First-principles data

compound & symmetry & case & functional & remark & result \\
\hline
Ga3SiCPN2 & Pm & - & DFT-PBEsol & - & harmonic mean of the directional hole effective masses 0.377 mₑ; G_VRH 92.10 GPa; E_VRH 230.0 GPa; maximum zone-centre vibrational frequency of the computational cell 684.9 1/cm; mixing energy relative to Ga₃SiCN₃ and Ga₃SiCP₃ in the Pm structure 140.0 meV atom⁻¹; polycrystalline Poisson's ratio ν (Hill average) 0.249 \\
orthorhombic CaMg₂AsP & Cmmm & - & DFT (LDA) & doubtful: the gap is so narrow that the bands may be inverted & harmonic mean of the directional hole effective masses 0.416 mₑ \\
rhombohedral Rb₂SrSe₂O₈ & R-3m & - & DFT (r2SCAN) & doubtful & harmonic mean of the directional hole effective masses 4.854 mₑ \\
tetragonal Ga₂GeS & I-42d & - & GLLB-SC & doubtful & harmonic mean of the directional hole effective masses 0.269 mₑ \\
InAl3P2Sb2 & P3m1 & - & r2SCAN+D3(BJ)+SOC & - & harmonic mean of the directional hole effective masses 0.247 mₑ \\
monoclinic Sb₆SeTe₈ & C2/m & nanosheet, 2-layer & r2SCAN+D3(BJ) & - & harmonic mean of the directional hole effective masses 0.539 mₑ \\
monoclinic Cu₂HfS₂Se & C2/m & - & vdW-DF3-opt2 & - & harmonic mean of the directional hole effective masses 0.500 mₑ \\
CdZnSi2As4 & I-4 & - & DFT (LDA) & - & harmonic mean of the directional hole effective masses 0.131 mₑ \\
monoclinic SnGe₃Se₃Te & Cm & - & DFT-PBEsol & doubtful: the gap is so narrow that the bands may be inverted & harmonic mean of the directional hole effective masses 0.118 mₑ \\
AgAs2 & P21/c & - & DFT (LDA) & - & harmonic mean of the directional hole effective masses 0.372 mₑ \\
monoclinic UB₂O₆ & C2/c & nanosheet, layer number N = 1 & r2SCAN+D3(BJ) & - & harmonic mean of the directional hole effective masses 4.233 mₑ \\
monoclinic ZrSn₂S₅Se & Cm & - & DFT (r2SCAN) & doubtful & harmonic mean of the directional hole effective masses 0.414 mₑ \\
K2In2AsP & P-1 & - & DFT (LDA) & - & harmonic mean of the directional hole effective masses 0.785 mₑ \\
monoclinic MgZnGeSi₂O₈ & Cm & - & DFT (r2SCAN) & doubtful & harmonic mean of the directional hole effective masses 2.172 mₑ \\
monoclinic Pb₆S₅Te & P2/m & - & r2SCAN+rVV10 & doubtful & harmonic mean of the directional hole effective masses 0.126 mₑ \\
Zn3Cd5Hg2Se2Te8 & Pm & - & DFT (r2SCAN) & - & harmonic mean of the directional hole effective masses 0.156 mₑ \\